formula	space group	functional	result	lab value
NaNiO2	Imma, no. 74	r2SCAN+U	density 4.87 g/cm³; energy above competing phases 57 meV/atom; states at Fermi level 0.39 per eV per atom	NaNiO2 (monoclinic low-temperature form, C2/m): density 4.72 g/cm³
Cs2HgPb	P6_3/mmc, no. 194	r2SCAN+rVV10	magnetic moment 0.00 μB/atom	-
Th3Pt3As4	I-43d, no. 220	r2SCAN+rVV10	density 12.09 g/cm³; energy above competing phases -25 meV/atom; cohesive energy 6.28 eV/atom	-
CoTeO4	I41md	r2SCAN+U+rVV10	formation energy -1.22 eV/atom	-
Ta3Ir5	Cmmm, no. 65	DFT (PBE)	density 19.88 g/cm³; energy above competing phases 41 meV/atom; cohesive energy 8.23 eV/atom; states at Fermi level 0.85 per eV per atom	-
Li2SiF6	P4_2/m, no. 84	r2SCAN meta-GGA	formation energy -3.33 eV/atom	Li2SiF6 (P321): formation enthalpy -688.9 kcal/mol (298 K)
TlFe(SeO4)2	P-3m1, no. 164	r2SCAN meta-GGA	density 4.58 g/cm³; cohesive energy 3.78 eV/atom	-
KFeBr3	Pnma, no. 62	r2SCAN+rVV10	splitting of the conduction edge between the spins 0.00 eV	-